Computed values

Crystal, Space group, Case, Theory, Remark, Result, experiment
NbTi3Ge5Si3, "P2, monoclinic", "neutral point defect Va_Ge (next to 8 Ge, 2 Nb, 1 Si and 3 Ti), 36-atom cell, from the pure elements", LDA, doubtful: it includes the strain energy of another functional's geometry, defect formation energy 2.1 eV, -
RuFe2Al3, P4/mmm, "(110) surface, 6.2 Å film", r2SCAN, -, work function 4.7 eV, -
HgPd, "P213, cubic", "(110) surface plane, 11.0 Å film", r²SCAN+SOC, -, computed band gap 0.0 eV, -
MnInI3, "C2/m, monoclinic", "(110) surface plane, 8.5 Å film", optB88-vdW, not the ground state, largest spin moment on one atom 4.385 μB, -
IrY2Si, "Amm2, orthorhombic", -, r2SCAN, -, computed band gap 0.0 eV, -
Cs2IrClBr5, I4mm, "(100) surface, 3.7 Å film", HSE06, -, ionization potential 6.7 eV, -
AlRu4Nb2Ti, "R-3m, rhombohedral", "neutral point defect C_i, 32-atom cell", MS0, -, density of states within about 0.4 eV of the Fermi level 0.332 states/eV per atom, -
ScRh6Ga5, Cmmm, "(010) surface, 12.8 Å film", r2SCAN, -, work function 4.9 eV, -
Ga3Co4Ge, "R3, rhombohedral", "point defect Si_Ge, 1 in 4", r2SCAN, doubtful: two programs disagree under PBEsol, net spin moment of the cell 12.96 μB, -
MgCu2Se2, -, "(11-20) film, about 8 Å thick (on the ordered crystal's own axes), with S for the outermost Se", HSE06, -, computed band gap 2.0 eV, -
Sr2PdIn2, C2/m, -, r2SCAN, -, density of states within about 0.2 eV of the Fermi level 0.564 states/eV per atom, -
Y2TeSe, "R3m, rhombohedral", -, HSE06, doubtful, density of states within about 0.4 eV of the Fermi level 0.278 states/eV per atom, -
Y2S3, Pnma, -, PBEsol, doubtful: it includes the strain energy of another functional's geometry, energy of formation -2.4 eV per atom, Y2S3 (P21/m): formation enthalpy -1180 kJ/mol (298 K)
Mn3Cr2V, "P4/mmm, tetragonal", "point defect Co_Cr, 1 in 8", r²SCAN+rVV10, doubtful: it includes the strain energy of another functional's geometry, substitution energy -3.3 eV, -
Ga2InMg9, "P4/mmm, tetragonal", -, HSE06, -, density of states within about 0.4 eV of the Fermi level 0.347 states/eV per atom, -
Li4Si2Se3S3, "P1, triclinic", -, DD-RSH-CAM, -, computed band gap 4.0 eV, -
Au2CoSc3, "P4/mmm, tetragonal", "point defect Nb_Sc (13-fold site), 1 in 12", LDA, doubtful, net spin moment of the cell 0.000 μB, -
Sc2RuZn2, I4/mmm, "(110) surface, 4.5 Å film", r2SCAN, doubtful, density of states within about 0.2 eV of the Fermi level 0.676 states/eV per atom, -
Ir2Mo, "Pnma, orthorhombic", "(100) surface plane, 4.8 Å film", HSEsol, -, work function 5.1 eV, -
triclinic strontium magnesium molybdenum oxide, -, "point defect S_O (site 1 of 3), 1 in 24", PBEsol, -, lattice constant a 5.633 Å; lattice constant b 5.660 Å; lattice constant c 5.574 Å; mean distance from the doped site to its 2 nearest neighbours 2.346 Å; change in volume per atom 3.802 %, -
CoPt9Ni2, P4/mmm, "neutral Pt vacancy (site 3 of 4), 48-atom cell", r2SCAN, doubtful, net spin moment of the cell 24.69 μB, -
B8 aluminium arsenide, -, "point defect Se_Al, 1 in 18", PBEsol, -, density of states within about 0.4 eV of the Fermi level 0.238 states/eV per atom, -
InRh5Sc4, "P4/mmm, tetragonal", "(101) surface plane, 12.6 Å film", r2SCAN, -, mean distance to the nearest neighbour 2.659 Å; distance between the film's outermost nuclei 11.74 Å; shortest distance between two atoms 2.509 Å, -
Sc5SnTe5, C2/m, "(100) surface, 12.2 Å film", vdW-DF-C09, -, work function 3.7 eV, -